H2 on the Ir(211) surface at a hexafluoroacetylacetonate precoverage of 2.2 nm⁻² (1.82 nm² cell, hfac: hexafluoroacetylacetonate) was studied in rev-vdW-DF2 (remark: it may split as it lands), where its H-H bond length within the adsorbate equals 0.76 Å. A surface Ga atom (bonded to 3 O, and to F of the adsorbate; 0.1 Å above the adsorbate-free surface's top heavy atom) beside reacted MoF6 (split into F4Mo (on Ga and O) and 2 × F (on Ga)) on clean β-Ga2O3(010) slab (0.73 nm⁻² coverage) was studied in r2SCAN+rVV10 (remark: the surface is metastable, as it has a lower form; other products may be lower), where its shortest bond length Ga-O equals 1.76 Å, its longest bond length Ga-O equals 1.94 Å and its bond length Ga-F (to the adsorbate) equals 1.76 Å. Within DD-PBE0 on HSE06 geometries, the zirconium–copper complex (Zr_Si–Cu_i) in α-quartz O2Si (charge state +2, total spin 1/2, approximate point group C1) is found to have a net spin on all the Cu atoms of 0.85 electrons, a net spin on all the O atoms of 0.15 electrons, a net spin on all the Si atoms of 0.00 electrons and a net spin on all the Zr atoms of 0.00 electrons. An H atom (neighbours Ga at 1.55 Å (which has 3 O); nearest O at 2.68 and 2.71 Å) at interstitial H (charge -1; as H on metal; nearest metals Ga at 1.6 Å, Ga at 2.5 Å, Zn at 2.7 Å, Ga at 2.8 Å and Zn at 3.0 Å) in amorphous Ga-Zn-O with Ga:Zn = 1:1 was studied in DFT-r2SCAN (remark: such values missed their lab check, which had only other elements; a learned potential made the glass; usually not the lowest form at this charge; includes a lasting rearrangement of the glass), where its quadrupole coupling C_Q of ²H equals 0.078 MHz and its field-gradient asymmetry η equals 0.04. Within r2SCAN-D4/SMD//B3LYP-D4, the Ge–O scission reaction between H3PO4 and a water-solvated germanium silicate cluster (GeF3-OSi(OH)3) (1 M etchant, 3 more waters treated explicitly, associative channel) (remark: this method missed its lab check) is found to have a Gibbs energy of the fourth intermediate relative to the separated reactants (adduct, 25 °C) of -45.8 kJ/mol, a Gibbs energy of the fifth intermediate relative to the separated reactants (adduct, 25 °C) of -45.9 kJ/mol, a Gibbs energy of the sixth transition state relative to the separated reactants (Ge-O breaks, 25 °C) of -12.4 kJ/mol and a Gibbs energy of the product complex relative to the separated reactants (25 °C) of -29.0 kJ/mol. Within r2SCAN on HSE06 geometries, Ni on C's site in C [Fd-3m] (charge -2, spin 1, about C3v symmetry, nucleus: Ni with 4 C at 1.77 to 1.78 Å, part of the defect and with the most spin) (remark: transition-metal guests' couplings missed their lab check; the orbital term is left out, and may be large) is found to have an axial ⁶¹Ni hyperfine coupling b (A∥ = a + 2b) of 23.9 MHz. A Ga atom (bonded to 4 O; 3.99 Å from the defect) at an O vacancy holding two H (charge 0; as two H on metals; the missing O was bonded to 4 Zn; nearest metals Zn at 2.0 Å, Zn at 2.1 Å, Zn at 2.4 Å, Zn at 2.8 Å and Zn at 2.9 Å) in amorphous Ga-Zn oxide (Ga:Zn = 1:5) was studied in DFT-r2SCAN (remark: not checked against measurements; a learned potential made the glass; includes a lasting rearrangement of the glass; with the core hole its sign may differ), where its initial-state Ga 1s binding-energy shift (relative to its element's mean in the defect-free film) equals 0.15 eV and its initial-state Ga 1s binding-energy shift (relative to the same atom without the defect) equals 0.11 eV. the gas-phase reaction SiBr(NH2)3 + NH3 → Si(NH2)4 + HBr was studied in ωB97X-D3(BJ), where its reaction entropy at 298 K and 1 bar equals -24.8 J/(mol K) and its zero-point contribution to the reaction enthalpy equals -6.3 kJ/mol. An O atom (bonded to 1 In and 2 Ga at 1.84 to 2.09 Å) in amorphous In-Ga-O with In:Ga = 2:1 (melt-quench model no. 4, without defects) was studied in LAK on r2SCAN geometries (remark: such values missed their lab check; a learned potential made the glass), where its quadrupole coupling C_Q of ¹⁷O equals 4.21 MHz. A Cl atom (in Cl3Zr; bonded to Zr, and to 2 Zn of the surface) of reacted ZrCl4 (split into Cl3F2Zr (with F2 from the slab, on O and Zn) and Cl (on Zn)) on ZnO(10-10) (wurtzite), fluorinated, 11.9 F per square nanometre (0.75 nm⁻² coverage) was studied in r2SCAN on r2SCAN+rVV10 geometries (remark: the surface is metastable, as it has a lower form; other products may be lower), where its Bader charge of Cl (ground state) equals -0.62 e, its Bader charge of Cl (with the core hole, counting its charge) equals 0.04 e and its adsorbate's gain of Bader electrons with the core hole (which overstates the charge transfer) equals 0.27. Within r2SCAN+rVV10, B-Gd co-doped h-BN-like AlN (4.17% B, 4.17% Gd of cation sites), constrained to be planar (σ = 0, single SQS configuration, Al44B2Gd2N48) is found to have a volume per cation site of 19.90 Å³ and a c/a ratio of 1.299. Within r2SCAN + T-matrix and Boltzmann transport, a lanthanum atom occupying a carbon lattice site (La_C) in 4H-CSi [P6_3mc] (4H polytype, hexagonal C site, charge state +3, La relaxed off-center, free-carrier scattering neglected, defect concentration 1×10²⁰ cm⁻³) (remark: this method missed its lab check on dopants that give free carriers) is found to have a mean phonon-defect scattering rate from the mass change alone (2 THz) of 2.0 ns⁻¹, a mean phonon-defect scattering rate from the mass change alone (3 THz) of 18 ns⁻¹, a mean phonon-defect scattering rate from the mass change alone (4 THz) of 170 ns⁻¹, a mean phonon-defect scattering rate from the mass change alone (6 THz) of 230 ns⁻¹, a mean phonon-defect scattering rate from the mass change alone (8 THz) of 72 ns⁻¹ and a mean phonon-defect scattering rate from the mass change alone (12 THz) of 77 ns⁻¹. Solute Cu atoms in cubic intermetallic AuAl2 [Fm-3m] (element-rich limits at μi = μi(pure element) or where a vacancy formation energy reaches zero, other compounds neglected) was studied in RPBE on r2SCAN geometries (remark: the same calculation in r2SCAN missed its lab check; this route is in doubt), where its equilibrium activation energy of diffusion by Al vacancies, from its most stable site (Au-rich) equals 1.69 eV and its equilibrium activation energy of diffusion by Al vacancies, from its most stable site (Al-rich) equals 3.53 eV. Zn2SnO4 (P4122) with W on 6.25% of the Zn sites (1.5×10²¹ cm⁻³) (periodic array of neutral dopants, site beside 6 O, at the undoped r2SCAN lattice, site symmetry 2, no spin-orbit coupling) was studied in LAK on r2SCAN geometries (remark: not checked against measurements), where its magnetic moment per dopant equals 3.03 μB, its magnetic moment on W equals 2.32 μB and its magnetic moment on W's neighbors equals 0.14 μB. The magnesium–nitrogen complex (Mg_Al–N_O) in sapphire (Al2O3) (ground-state configuration in each charge state) was studied in DD-r2SCAN (remark: not checked against measurements), where its transition level above valence band (+1/0) equals 2.37 eV, its pressure coefficient of the transition level's height above the valence band (+1/0) equals -6 meV/GPa and its pressure coefficient of the transition level's depth below the conduction band (+1/0) equals 56 meV/GPa. Within TASK, interstitial H near the interface of orthorhombic HfO2(100) on amorphous SiO2 (1.8 Å into the amorphous SiO2 from interface 1, bonded to 1 O at charge +1, bonded to 1 Si at charge -1) (remark: one site in one model; the same calculation in HSE06 missed its lab check) is found to have a transition level above valence band of orthorhombic HfO2 (+1/-1) of 2.97 eV. Al3Sc thermal ALD on Al/Sc-terminated Al3Sc(111) using ScBr3 followed by AlH3(N(CH3)3) (doses: 10 Pa for 2 s then 100 Pa for 10 s, with 5 s purges) was studied in a mean-field microkinetic model on r2SCAN+rVV10//rev-vdW-DF2 (worse than guessing on published processes) (remark: this model missed its lab check; saturation is unsure, as dense layers rebuild the surface; the cycles deposit an excess of the co-reactant's metal, with solid AlN favoured; the co-reactant alone keeps depositing its own metal), where its net Sc growth per cycle (400 °C) equals 0.027 atoms/nm². La on Ca's site next to a vacancy of Ca in CaF2 [Fm-3m] (in its lowest form at each charge) was studied in DFT-HSE06 (remark: not checked against measurements), where its change in formation energy at a hydrostatic volume change of -1.5% (charge -1, Fermi level at the valence band top) equals 165 meV, its change in formation energy at a hydrostatic volume change of +1.5% (charge -1, Fermi level at the valence band top) equals -168 meV, its change in formation energy at -2% biaxial strain in the (001) plane in the most favourable orientation (charge -1, Fermi level at the valence band top) equals 201 meV, its change in formation energy at +2% biaxial strain in the (001) plane in the most favourable orientation (charge -1, Fermi level at the valence band top) equals -482 meV, its change in formation energy at -1% strain under uniaxial stress along [110] in the most favourable orientation (charge -1, Fermi level at the valence band top) equals 23 meV and its change in formation energy at +1% strain under uniaxial stress along [110] in the most favourable orientation (charge -1, Fermi level at the valence band top) equals -60 meV. An O atom (bonded to 3 Ga at 1.85 to 1.93 Å) (the lower in coupling of 2 such) in amorphous In-Ga-O with In:Ga = 1:5 (melt-quench model no. 3, without defects) was studied in LAK on r2SCAN geometries (remark: such values missed their lab check; a learned potential made the glass), where its quadrupole coupling C_Q of ¹⁷O equals 5.83 MHz. Within vdW-DF2, SiH3(NiPr2) adsorbed on W(110), with half a layer of O in threefold hollows (2×1) (coverage 0.88 per nm², intact) (remark: at best metastable, as a reacted form is lower in r2SCAN+rVV10) is found to have a shortest bond from adsorbate H to surface W of 2.05 Å. A Zn atom (bonded to 2 C, and to N of the surface) of intact adsorbed ZnMe2 on bare TiN(100) (coverage 0.86 per nm²) was studied in r2SCAN ΔSCF on r2SCAN+rVV10 geometries (remark: its lab check passed, but had no case like this; its calibration, in a metal, may not carry over), where its core-level Zn 2p3/2 binding energy (from the Fermi level, calibrated to one measured line) equals 1022.07 eV. the Ti adatom on the C49 TiSi2(021) slab terminated by a layer of Si atoms (topmost atoms moved to the most favorable positions found, as-cut periodicity retained) was studied in RPBE (remark: not checked against measurements; uses lower magnetic states in which it wasn't relaxed), where its effective formation energy (against the bulk, stoichiometric crystal at 300 °C) equals 1.50 eV. An O atom (of a hydroxyl; neighbours Ga at 2.06 Å (which has 5 O), Zn at 2.14 Å (5 O), In at 2.17 Å (6 O); H at 0.964 Å; 0.96 Å from the defect) at interstitial H (charge +1; as a hydroxyl; nearest metals Ga at 2.3 Å, In at 2.5 Å, Ga at 2.5 Å, Zn at 2.6 Å and Ga at 2.7 Å) in melt-quenched amorphous InGaZnO4 (quench rate 270 K/ps) was studied in r2SCAN with half a core hole (remark: such values missed their lab check; a learned potential made the glass), where its shift of the onset of the O K-edge absorption (relative to the same atom without the defect) equals 2.34 eV and its shift of the centroid of the O K-edge absorption (relative to the same atom without the defect) equals 1.63 eV. an adlayer of acac on Al-terminated NiAl(100) (1.49 nm² cell, acac: acetylacetonate) was studied in rev-vdW-DF2 (remark: a forced packing, past saturation), where its work function (4.0 per nm²) equals 2.74 eV and its mean Bader charge per adsorbate (4.0 per nm²) equals -1.96 e. Within r2SCAN+rVV10, a Ni adatom on Ag(100) (remark: this method missed its lab check on barriers) is found to have a hopping diffusion barrier in the easiest direction of 0.743 eV and a barrier for exchange with a surface atom of 0.483 eV. Within PBEsol on HSE06 geometries, the calcium–lithium complex (Ca_Hf–Li_i) in m-HfO2 (charge 0, spin 1/2, about C1 symmetry, nucleus: Hf with 7 O at 2.04 to 2.24 Å, 3.43 Å from the atom with the most spin) (remark: this charge is never the stable one) is found to have a net spin on the atom (in its Voronoi cell) of -0.003 electrons. The lithium–vacancy complex (Li_Ga–V_N) in gallium nitride (GaN) (charge +1, atom: Ga with 3 N at 1.86 to 1.88 Å, 2.3 Å from the defect) was studied in HSE06 ΔSCF on r2SCAN geometries (remark: such values missed their lab check, which had only other elements), where its core-level Ga 2p binding-energy shift (relative to the perfect crystal) equals 1.47 eV. Within PBE0-D3(BJ)/SMD//B3LYP-D4, the Ge-O bond-breaking step in wet etching of GeO2 (modeled by the Ge(OGeH3)2(OH)-OGeH3 cluster) by liquid water (3 additional explicit water molecules, pure water, associative mechanism) (remark: this method missed its lab check) is found to have a Gibbs energy of the reactant complex relative to the separated reactants (25 °C) of 6.1 kJ/mol, a Gibbs energy of the first transition state relative to the separated reactants (Ge-O forms and 2 H transfers, 25 °C) of 64.2 kJ/mol, a Gibbs energy of the first intermediate relative to the separated reactants (adduct, 25 °C) of 39.3 kJ/mol, a Gibbs energy of the second intermediate relative to the separated reactants (adduct, 25 °C) of 38.5 kJ/mol, a Gibbs energy of the second transition state relative to the separated reactants (Ge-O breaks, 25 °C) of 37.9 kJ/mol and a Gibbs energy of the product complex relative to the separated reactants (25 °C) of 15.0 kJ/mol. regular silicon-oxygen bond near the interface of amorphous Al2O3 on amorphous SiO2 (0.4 Å into the amorphous Al2O3 from interface 1, total charge 0, reaction: among the atoms of Si-O + a free H atom, a step that breaks Al-O, Al-O and Al-O and forms Al-O and O-H) was studied in RPBE (remark: one path at one site in one model; not checked against measurements), where its reaction energy (final less initial state) equals 0.83 eV. Within one-shot HSE06 on r2SCAN+rVV10 orbitals and geometries, a free-standing (111) film of 6 cation layers cut from cubic (fluorite, Fm-3m) CeO2 (1×2 cell, bare, doped with 2 La for Ce and 1 O vacancy per 102 Å² cell, dopants in the second cation layer) (remark: not checked against measurements; one-shot gaps come out too wide in this compound; the k-mesh can miss a band edge) is found to have an electron affinity (face near the dopants) of 2.45 eV, an electron affinity (far face) of 2.89 eV and a calculated band gap (counting any surface states) of 4.29 eV. The reaction InMe3 → InMe2* + Me* (dissociative adsorption) on bare (110) face of rutile TiO2 (1.15 nm² simulation cell) was studied in RPBE//r2SCAN+rVV10 (remark: r2SCAN+rVV10 missed its lab check on barriers; sensitive to the slab's thickness), where its activation barrier (from the adsorbed state) equals 0.07 eV, its transition-state energy (relative to the separated reactants) equals 0.44 eV, its reverse barrier equals 0.35 eV and its overall barrier (largest rise from any state to a later one) equals 0.44 eV. An In atom (with a share of the trapped electrons; neighbours O at 2.14, 2.22, 2.24 and 2.46 Å; nearest metal Zn at 2.69 Å; 2.37 Å from the defect) at an O vacancy (charge 0; the missing O was bonded to 1 In and 3 Zn; nearest metals Zn at 1.7 Å, In at 2.4 Å, Zn at 2.4 Å, Zn at 2.7 Å and Zn at 3.0 Å) in amorphous In-Zn-O with In:Zn = 1:2 was studied in DFT-r2SCAN (remark: such values missed their lab check, which had only other elements; a learned potential made the glass), where its quadrupole coupling C_Q of ¹¹⁵In equals -325 MHz and its field-gradient asymmetry η equals 0.30.